| formula | case | functional | remark | result |
|---|---|---|---|---|
| freestanding GaN thin film with (0001) orientation and 10 cation layers derived from the wurtzite structure (P63mc) | 3 H⁺ on the negative surface balanced by as many OH⁻ on the positive surface, adsorbed in a 35 Å² (2×2) cell | r2SCAN+rVV10 | not checked against measurements | (d_1,2 − d_bulk)/d_bulk for cation planes numbered from the +P face 8.4 %; (d_2,3 − d_bulk)/d_bulk for cation planes numbered from the +P face -0.3 %; (d_3,4 − d_bulk)/d_bulk for cation planes numbered from the +P face 0.0 %; (d_4,5 − d_bulk)/d_bulk for cation planes numbered from the +P face 0.0 %; (d_5,6 − d_bulk)/d_bulk for cation planes numbered from the +P face -0.1 % |
| slab model of the monoclinic Hf0.5Zr0.5O2 (101) surface (P21/c, free-standing, 3 cation layers) | alternately stacked hafnium and zirconium planes, uncoated | r2SCAN+rVV10 | this method missed its lab check; the film left that phase as it relaxed, and what it became depends on the search | interlayer relaxation between cation layers 1 and 2 relative to the bulk (numbered from the surface with the higher vacuum level) -33.4 %; interlayer relaxation between cation layers 2 and 3 relative to the bulk (numbered from the surface with the higher vacuum level) -36.0 % |
| isolated ZrO2(111) slab of 5 cation planes built from the cubic P-43m phase | at -4.5% biaxial strain, bare, held to its symmetry | r2SCAN+rVV10 | this method missed its lab check; keeps its phase only while its symmetry is held | (d_1,2 − d_bulk)/d_bulk for cation planes numbered from the +P face -2.6 %; (d_2,3 − d_bulk)/d_bulk for cation planes numbered from the +P face -0.4 %; (d_3,4 − d_bulk)/d_bulk for cation planes numbered from the +P face -0.4 %; (d_4,5 − d_bulk)/d_bulk for cation planes numbered from the +P face -0.5 % |
| unsupported (111) nanosheet comprising 10 cationic layers of orthorhombic Pca21-HfO2 | c-axis polarization, per 45 Å² cell: 1 extra OH⁻ on the positive side, 1 extra H⁺ on the negative side | r2SCAN+rVV10 | not checked against measurements | (d_1,2 − d_bulk)/d_bulk for cation planes numbered from the +P face 0.4 %; (d_2,3 − d_bulk)/d_bulk for cation planes numbered from the +P face -0.2 %; (d_3,4 − d_bulk)/d_bulk for cation planes numbered from the +P face 0.0 %; (d_4,5 − d_bulk)/d_bulk for cation planes numbered from the +P face 0.0 %; (d_5,6 − d_bulk)/d_bulk for cation planes numbered from the +P face 0.0 %; (d_6,7 − d_bulk)/d_bulk for cation planes numbered from the +P face 0.0 % |